DFT results

Task: estimate the mBEEF result for trigonal cesium bismuth fluoride (Cs2BiF6) in #164 (remark: doubtful: the average over energy may be far from the value at the Fermi level itself, and can even change the other way).
Answer: DOS within ~0.4 eV of EF 0.307 states/eV per atom